PtSn3Se7S (Cm) was studied in PET-OMat-S (machine-learned potential), where its VRH shear modulus G equals 19.75 GPa, its Hill Young's modulus E_H equals 48.99 GPa, its highest phonon frequency at q = 0 for the cell used in the calculation equals 278.3 cm⁻¹, its mixing enthalpy with respect to R-3m Sn3PtS8 and R-3m Sn3PtSe8 equals 3.342 meV/atom, its polycrystalline Poisson's ratio ν (Hill average) equals 0.240 and its longitudinal wave speed c_L in a polycrystal equals 3.135 km s⁻¹.
Within WC, WNb (1 0 0) (Cmmm) (6.4 Å slab) is found to have an E_vac − E_F of 3.3 eV.
rock-salt AlAs (Fm-3m) was studied in r²SCAN, where its formation energy equals -0.3 eV/atom. As measured, AlAs (F-43m) has a formation enthalpy of -27.8 kcal/mol (298 K).
Within GGA-PBEsol, a neutral Ga-on-In antisite defect (Ga(In)) in CuPt-type In0.5Ga0.5As (28-site supercell) is found to have a mean outward relaxation of the nearest neighbours around the defect of -0.125 angstrom and a greatest distance moved by any host atom of 0.132 angstrom.
Within LDA, vanadium substituting for S in disodium sulfate-V (with 16.7% vanadium) is found to have a lattice constant a of 5.849 angstrom, a lattice constant b of 9.596 angstrom, a lattice constant c of 12.14 angstrom, an avg. dopant–NN distance (4 neighbors) of 1.698 angstrom and a change in average atomic volume of 2.067 %.
CuAgTi4 (1 1 0) (P4/mmm) (6.2 Å slab) was studied in GGA-PBEsol, where its E_vac − E_F equals 4.0 eV.
SnPbSTe (R3m) was studied in GGA-PBE, where its VRH shear modulus G equals 9.04 GPa, its Hill Young's modulus E_H equals 24.90 GPa, its c11 equals 66.39 GPa, its c12 equals 27.48 GPa and its c13 equals 22.26 GPa.
Within PET-OMat-S (machine-learned potential), a neutral Se-on-Pb antisite defect (Se(Pb)) (next to 5 S and 1 Se) in Pb3S2Se (P-1) (pure-element reservoirs, 36-atom supercell) is found to have a ΔE_f of 2.5 eV.